DFT results

CsCl-type IrTi(221) slab by r2SCAN+rVV10 -> work function Φ 4.07 eV
Ta2SrK2O7 in I4/mmm by DFT (r2SCAN) -> theoretical density 6.16 g/cm³, formation energy ΔE_cp relative to the most competing phases -44 meV atom⁻¹, cohesion energy 6.26 eV/atom
In4LaBa3 in P4/mmm by DFT (r2SCAN) -> formation energy per atom -0.55 eV/atom
Al2ZnZr in P4/mmm by RPA on RPBE's orbitals, for r2SCAN's lowest face -> surface energy γ (RPA) 1.79 J/m2
Sc2Y2O(111) slab in P4/mmm by DFT (r2SCAN) -> work function Φ 3.60 eV
In3CuAs2Se2(100) slab in P-4m2 by DFT (r2SCAN) -> molecular H2 adsorption energy (DFT, r2SCAN) -0.06 eV
Ni2HfSi2 in I4/mmm by DFT (r2SCAN) -> formation energy per atom -0.78 eV/atom
RhHfSi in Pnma, dilute solid solution of aluminum by DFT (r2SCAN) -> enthalpy of dissolution per Al atom -0.54 eV, solution energy of Al at the solubility limit 0.28 eV, ΔV per Al atom 3.2 Å3
Na4AlSnSi2O8(PO4) in Cc, no spin by DFT (r2SCAN) -> theoretical density 3.51 g/cm³, cohesion energy 5.32 eV/atom
AuCd11Hg12O24 in C2/m by DFT (r2SCAN) -> calculated band gap 0.00 eV
ZrMgLi(0001) slab in P-3m1 by the study of adsorption in HSE06+D4 (starting from r2SCAN's structures) -> HSE06-D4 E_ad of H -0.82 eV, HSE06-D4 E_ad of S -2.61 eV, E_ads(H) − E_ads(S) (HSE06+D4) 1.79 eV
BeHgTe2 in I-42d, Sn_{Te} center by r2SCAN+rVV10, against HSE06's band edges -> donor CTL below the CB minimum 1.52 eV, energy of the defect's acceptor level (E_VBM = 0) 0.53 eV, min(E_T − E_V, E_C − E_T) for the deepest defect level 0.95 eV